| Compound | System | Functional | Remark | Result |
|---|---|---|---|---|
| a-In–Ga–Zn–O with cation ratio In:Ga:Zn = 2:1:1 | In atom (bonded to 6 O; 3.76 Å from the defect) at an O vacancy (charge +2; the missing O was bonded to 1 In and 2 Ga; nearest metals Ga at 2.3 Å, In at 2.5 Å, Ga at 2.6 Å, In at 3.1 Å and In at 3.6 Å) | HSE06 on r²SCAN geometries | such values missed their lab check, which had only other elements; a learned potential made the glass | ¹¹⁵In quadrupolar coupling constant C_Q 293 MHz |
| gas-phase dissociative electron attachment e⁻ + Fe(C4H6) → Fe⁻ + 1,3-C4H6 | ligand: butadiene | r²SCAN-D4//ωB97X-D3(BJ) | not checked against measurements | thermochemical threshold at 0 K 1.13 eV |
| Ir(111), with a quarter layer of O in fcc hollows (2×2) | surface Ir atom (bonded to 9 Ir, and to 2 C of the adsorbate; 1.1 Å below the adsorbate-free surface's top heavy atom; one of 2 alike) beside intact adsorbed benzene, coverage 0.98 per nm² | r²SCAN+rVV10 | a bond of the surface opens | length of the shortest iridium–iridium bond 2.67 Å; longest Ir–Ir bond length 2.80 Å; shortest Ir–C_ads bond distance 2.17 Å; longest surface–adsorbate Ir–C bond 2.30 Å |
| the gas-phase dissociative ionization e⁻ + AuMe(PF3) → Au(PF3)⁺ + CH3 + 2 e⁻ | - | PBE0-D3(BJ)//ωB97X-D3(BJ) | not checked against measurements | thermochemical threshold at 0 K 10.52 eV |